* Sc(CH3CH(CH2)CH3)Br2 adsorbed on Al/Sc-terminated Al3Sc(111): r²SCAN+rVV10//rev-vdW-DF2 (remark: the same calculation in rev-vdW-DF2 missed its lab check) formation energy relative to Sc(s), HBr(g), CH<sub>4</sub>(g) and H<sub>2</sub>(g) -3.24 eV
* a free-standing (010) film of 6 cation layers cut from monoclinic (P21/c) ZrO2, with 2 HCl taken up on each face per 27 Å² cell: PBEsol on r²SCAN+rVV10 geometries (remark: not checked against measurements) specific surface energy (mean of both faces, relative to the crystal and free HCl at 0 K) -0.2 J/m2, excess energy over the bulk monoclinic (P21/c) polymorph and free HCl molecules at 0 K -55.3 meV per cation, ΔE per adsorbed HCl with respect to the clean film (negative when adsorption is favored) -1.279 eV
* ScAgGe [P-62m], r2SCAN structure: r2SCAN a-axis ρ₀λ figure of merit in the constant-mean-free-path approximation 161 ×10⁻¹⁶ Ω m², ρ₀λ product along c (constant mean free path approximation) 48.2 ×10⁻¹⁶ Ω m², ρλ product (constant mean free path, from the direction-averaged conductivity) 90.5 ×10⁻¹⁶ Ω m²
* amorphous SiO<sub>2</sub> surface carrying 4.1 × 10¹⁴ OH/cm², loss peak (mostly the O-H stretch of hydrogen-bonded OH bonded to Si) in the infrared difference spectrum (after less before, reacting groups only, field normal to the surface, 20 cm-1 line width) of the step O-H* + Si(nPr)(OMe)3 → O-Si(nPr)(OMe)2* + MeOH, 1.5 nm² cell: r²SCAN+rVV10 (remark: such values missed their lab check in r2SCAN+rVV10; one small patch, and a learned potential made the glass; the product may have lower forms) harmonic vibrational wavenumber ν̃ 3600 1/cm
* OH-terminated α-Al<sub>2</sub>O<sub>3</sub>(0001) with 15.3 bridging OH nm⁻², band of the O-H stretch of hydrogen-bonded OH bonded to two Al and Hf (2 modes per cell) at the reacting site before the step O-H* + O-HfCl3* → (O)2HfCl2* + HCl (earlier: HfCl4 binds at O-H and loses Cl as HCl), 1.4 nm² cell: rev-vdW-DF2 (remark: such values missed their lab check in r2SCAN+rVV10) harmonic vibrational frequency (intensity-weighted average) 3208 1/cm
* HfO<sub>2</sub>(-111) (monoclinic, chlorinated surface, 9.2 Cl/nm²), reaction Hf* + TMEDA(g) → Hf(TMEDA)* (TMEDA = tetramethylethylenediamine) at a top Hf atom (originally bonded to 4 O and 3 Cl), 1.31 nm² cell: ωB97M-V//r²SCAN+rVV10 (remark: not checked against measurements; includes the strain of a crowded layer; may include a rearrangement of the surface) ΔE<sub>rxn</sub> for the ligand-uptake step -1.92 eV
* carbon-doped silicon (Fd-3m) with a substitutional dopant concentration of 3.9×10²⁰ cm⁻³ (0.781 at.%), periodic array of neutral dopants, at the undoped r2SCAN lattice, no spin-orbit coupling: LAK on r²SCAN geometries (remark: not checked against measurements) M<sub>rms</sub>·V<sub>cell</sub> for dopant scattering of electrons (q = 0.58 Å⁻¹, states 0.04 eV from E<sub>c</sub>) 33 eV Å³
* gas-phase reaction SiH3(NsBu2) → SiH2(NsBu2) + H: a collision-limit estimate on r²SCAN-D4//PBE0-D3(BJ) (remark: not checked against measurements) log₁₀ of the upper-bound high-pressure-limit rate coefficient in s⁻¹ at 200 °C -22.0, log₁₀ of the upper-bound high-pressure-limit rate coefficient in s⁻¹ at 300 °C -15.2, log₁₀ of the upper-bound high-pressure-limit rate coefficient in s⁻¹ at 400 °C -10.5
* Si–O bond scission in aqueous SiF<sub>3</sub>-OSi(OH)<sub>3</sub>, a molecular model of SiO<sub>2</sub>, by H2O with the aid of H<sub>3</sub>PO<sub>4</sub>, 3 further explicit waters, etchant at 1 mol/L, an alternative to the lowest path found, associative path: r²SCAN-D4/SMD//B3LYP-D4 (remark: this method missed its lab check; rough, as a constrained structure stands in for a saddle) largest free energy barrier at 25 °C measured from the reactants or any preceding minimum 39.3 kJ/mol
* Al<sub>2</sub>SiO<sub>5</sub> with an amorphous structure, reaction Si-O + NH3 → Si-NH2 + H-O of one molecule with one Si-O bond, at one 1.6 Å bond picked for a low product, with the attacked Si bonded to 4 O, and the leaving O to 1 Si and 1 Al at an angle of 156° to the bond: r²SCAN+rVV10 (remark: this method missed its lab check on reaction energies; a learned potential made the glass; other bonds change too; the search is unsure in glasses with a metal) overall reaction energy from the free gas molecule and guest-free glass to the product (negative if downhill) -0.58 eV
* NO<sub>2</sub>⁻ anion in water, singlet; ligand, in any protonation state: nitrite: B3LYP-D4/C-PCM with 12 explicit outer waters avg. no. of H-bonds donated to outer H₂O 0.0, mean number of H-bonds accepted by the solute from the outer waters 5
* BuNH2 adsorbed on Si(100)-(2×1), with one H on each dimer atom, coverage 0.85 per nm², intact: ωB97M-V//r²SCAN+rVV10 (remark: not checked against measurements) E<sub>slab</sub>+ads − E<sub>slab</sub> − E<sub>ads</sub>,free -0.47 eV
* bare Ir(111), C atom (bonded to 3 H and N; one of 6 alike) of intact adsorbed ZrCp(NMe2)3, coverage 0.98 per nm²: RPBE ΔSCF on r²SCAN+rVV10 geometries (remark: not checked against measurements; at best metastable, as a reacted form is lower) C 1s core-level shift with respect to C bound to 3 H and N in gaseous ZrCp(NMe2)3 after adding the adsorbate-free surface's work function -0.21 eV
* cyclo[CH<sub>2</sub>CH<sub>2</sub>CH<sub>2</sub>CHCH]* → cyclo[CH<sub>2</sub>CH<sub>2</sub>CHCHCH]* + H* on Cu(111): RPBE//rev-vdW-DF2 (remark: not checked against measurements) reaction energy E<sub>rxn</sub>, non-interacting separate adsorbates 0.93 eV
* reaction MoCp2* → Mo(Cp)* + (Cp)* on Mo(321): rev-vdW-DF2 (remark: this method puts whole depositions too far uphill) reaction energy E<sub>rxn</sub>, non-interacting separate adsorbates -0.48 eV
* the reaction Mo(CH3NCH2)(N(CH3)2)3* → Mo(N(CH3)2)3* + CH3NCH2* on Si-terminated Mo3Si(110): harmonic transition-state theory on optB88-vdW//rev-vdW-DF2 (remark: the same calculation in rev-vdW-DF2 missed its lab check on barriers) log10 of the forward rate constant in s⁻¹ at 200 °C 10.4, log10 of the forward rate constant in s⁻¹ at 300 °C 10.9, log10 of the forward rate constant in s⁻¹ at 400 °C 11.2, log10 of the backward rate constant in site⁻¹ s⁻¹ at 300 °C and unit coverages 2.8